an adsorbed Ta monomer at a type-B step (triangular microfacet) on Mg(0001) was studied in GGA-PBEsol (remark: the same calculation in r2SCAN+rVV10 missed its lab check on barriers), where its E_a for hopping on the upper terrace equals 0.140 eV.
Within r2SCAN+rVV10, an isolated Hf adatom at a close-packed step edge of Ir(100) (remark: this method missed its lab check on barriers) is found to have an E_a for hopping on the upper terrace of 1.234 eV, an E_a for hopping along the step foot of 0.752 eV, a hopping barrier for interlayer transport down the step, measured from the upper-edge site of 2.021 eV, an Ehrlich–Schwoebel barrier for hopping (step-descent saddle energy minus terrace saddle energy) of 0.999 eV, an energy barrier for an adatom at the upper step edge to descend by exchange with a step-edge atom of 1.541 eV and a saddle-point energy for step descent by exchange relative to the terrace-diffusion saddle point of 0.518 eV.
a single Sb adatom at a B step (with a triangular microfacet) of Cu(111) was studied in r2SCAN+rVV10 (remark: this method missed its lab check on barriers), where its E_a for hopping on the upper terrace equals 0.032 eV, its E_a for hopping along the step foot equals 0.385 eV, its hopping barrier for interlayer transport down the step, measured from the upper-edge site equals 0.704 eV, its Ehrlich–Schwoebel barrier for hopping (step-descent saddle energy minus terrace saddle energy) equals 0.614 eV, its energy barrier for an adatom at the upper step edge to descend by exchange with a step-edge atom equals 0.021 eV and its saddle-point energy for step descent by exchange relative to the terrace-diffusion saddle point equals -0.069 eV.
Within GGA-PBEsol, an adsorbed In monomer at a type-B step (triangular microfacet) on Pd(111) (remark: the same calculation in r2SCAN+rVV10 missed its lab check on barriers; the program warned about an electronic state) is found to have an E_a for hopping on the upper terrace of 0.099 eV, an E_a for hopping along the step foot of 0.367 eV, a hopping barrier for interlayer transport down the step, measured from the upper-edge site of 0.410 eV, an Ehrlich–Schwoebel barrier for hopping (step-descent saddle energy minus terrace saddle energy) of 0.364 eV, an energy barrier for an adatom at the upper step edge to descend by exchange with a step-edge atom of 0.354 eV and a saddle-point energy for step descent by exchange relative to the terrace-diffusion saddle point of 0.307 eV.